Simulation summary

1. tetragonal Cu2Ge2Np in #139: r2SCAN meta-GGA 6d-projected electron count per Np site in the occupied bands 2.5, occupied Np 6d band center relative to the Fermi level -3.21 eV, 5f-projected electron count per Np site in the occupied bands 4.1, occupied Np 5f band center relative to the Fermi level -0.99 eV, 3d-projected electron count per Cu site in the occupied bands 9.7, occupied Cu 3d band center relative to the Fermi level -3.57 eV
2. monoclinic Cu3Pd2Ti2 in #12: r2SCAN meta-GGA 3d-projected electron count per Ti site in the occupied bands 2.9, occupied Ti 3d band center relative to the Fermi level -2.31 eV, 4d-projected electron count per Pd site in the occupied bands 9.2, occupied Pd 4d band center relative to the Fermi level -3.83 eV, 3d-projected electron count per Cu site in the occupied bands 9.7, occupied Cu 3d band center relative to the Fermi level -3.40 eV
3. Mg2Au4ZnGe in R-3m: r2SCAN meta-GGA 4p-projected electron count per Ge site in the occupied bands 3.3, occupied Ge 4p band center relative to the Fermi level -3.94 eV
4. tetragonal Ag3Sc4Sn in #123: r2SCAN meta-GGA 3d-projected electron count per Sc site in the occupied bands 1.9, occupied Sc 3d band center relative to the Fermi level -1.86 eV, 4d-projected electron count per Ag site in the occupied bands 9.7, occupied Ag 4d band center relative to the Fermi level -5.35 eV, 5s-projected electron count per Sn site in the occupied bands 1.5, occupied Sn 5s band center relative to the Fermi level -7.99 eV
5. monoclinic Cu2MnPd6 in #12: r2SCAN meta-GGA 3d-projected electron count per Mn site in the occupied bands 5.4, occupied Mn 3d band center relative to the Fermi level -2.84 eV, 4d-projected electron count per Pd site in the occupied bands 9.4, occupied Pd 4d band center relative to the Fermi level -2.61 eV, 3d-projected electron count per Cu site in the occupied bands 9.8, occupied Cu 3d band center relative to the Fermi level -2.09 eV
6. W2RhIr in Pmm2: r2SCAN meta-GGA 5d-projected electron count per W site in the occupied bands 4.9, occupied W 5d band center relative to the Fermi level -2.87 eV, 4d-projected electron count per Rh site in the occupied bands 8.1, occupied Rh 4d band center relative to the Fermi level -3.26 eV, 5d-projected electron count per Ir site in the occupied bands 7.8, occupied Ir 5d band center relative to the Fermi level -3.62 eV
7. LaAu8Zn4 in I4/mmm: r2SCAN meta-GGA 5d-projected electron count per La site in the occupied bands 2.4, occupied La 5d band center relative to the Fermi level -3.41 eV, 4f-projected electron count per La site in the occupied bands 0.2, occupied La 4f band center relative to the Fermi level -2.70 eV, 5d-projected electron count per Au site in the occupied bands 9.7, occupied Au 5d band center relative to the Fermi level -4.81 eV
8. C5H5AgClN5O4 in P-1: r2SCAN+rVV10 4d-projected electron count per Ag site in the occupied bands 9.8, Ag 4d-band center vs. VBM (occupied states) -2.28 eV, 2p-projected electron count per C site in the occupied bands 2.3, C 2p-band center vs. VBM (occupied states) -5.67 eV, 2p-projected electron count per O site in the occupied bands 4.7, O 2p-band center vs. VBM (occupied states) -3.89 eV
9. triclinic C14H15AlBCl4NO2 in #2: r2SCAN+rVV10 3p-projected electron count per Cl site in the occupied bands 5.5, Cl 3p-band center vs. VBM (occupied states) -2.51 eV
10. rhombohedral PuRb3Te8Y3 in #166: r2SCAN+rVV10 4p-projected electron count per Rb site in the occupied bands 6.0, Rb 4p-band center vs. VBM (occupied states) -11.04 eV, 4d-projected electron count per Y site in the occupied bands 1.8, 6d-projected electron count per Pu site in the occupied bands 2.4, 5f-projected electron count per Pu site in the occupied bands 5.2, Pu 5f-band center vs. VBM (occupied states) -1.27 eV
11. monoclinic AlGa2Mg6 in #12: r2SCAN meta-GGA 4s-projected electron count per Ga site in the occupied bands 1.6, occupied Ga 4s band center relative to the Fermi level -6.09 eV, 4p-projected electron count per Ga site in the occupied bands 3.2, occupied Ga 4p band center relative to the Fermi level -2.85 eV, 3p-projected electron count per Al site in the occupied bands 2.7, occupied Al 3p band center relative to the Fermi level -3.20 eV
12. orthorhombic AlGa2Ge2PtSc3 in #38: r2SCAN meta-GGA 4p-projected electron count per Ga site in the occupied bands 2.4, occupied Ga 4p band center relative to the Fermi level -4.34 eV, 3p-projected electron count per Al site in the occupied bands 2.3, occupied Al 3p band center relative to the Fermi level -4.61 eV, 4s-projected electron count per Ge site in the occupied bands 1.3, occupied Ge 4s band center relative to the Fermi level -9.62 eV
13. orthorhombic Al3RhV12 in #47: r2SCAN meta-GGA 3d-projected electron count per V site in the occupied bands 4.0, occupied V 3d band center relative to the Fermi level -1.49 eV, 4d-projected electron count per Rh site in the occupied bands 8.2, occupied Rh 4d band center relative to the Fermi level -3.76 eV, 3p-projected electron count per Al site in the occupied bands 2.6, occupied Al 3p band center relative to the Fermi level -2.68 eV
14. monoclinic Ga8Pd3Y3 in #12: r2SCAN meta-GGA 4d-projected electron count per Y site in the occupied bands 2.1, occupied Y 4d band center relative to the Fermi level -2.71 eV, 4d-projected electron count per Pd site in the occupied bands 9.2, occupied Pd 4d band center relative to the Fermi level -3.70 eV, 4s-projected electron count per Ga site in the occupied bands 1.0, occupied Ga 4s band center relative to the Fermi level -6.82 eV
15. monoclinic Co2RhSe12Ta4 in #12: r2SCAN+rVV10 3d-projected electron count per Co site in the occupied bands 7.8, occupied Co 3d band center relative to the Fermi level -1.78 eV, 4d-projected electron count per Rh site in the occupied bands 8.1, occupied Rh 4d band center relative to the Fermi level -2.14 eV, 5d-projected electron count per Ta site in the occupied bands 3.9, 4p-projected electron count per Se site in the occupied bands 4.3
16. rhombohedral Au3Na2P2Rb in #166: r2SCAN meta-GGA 4p-projected electron count per Rb site in the occupied bands 6.0, Rb 4p-band center vs. VBM (occupied states) -11.94 eV, 5d-projected electron count per Au site in the occupied bands 9.7, Au 5d-band center vs. VBM (occupied states) -4.41 eV, 3p-projected electron count per P site in the occupied bands 4.2, P 3p-band center vs. VBM (occupied states) -2.62 eV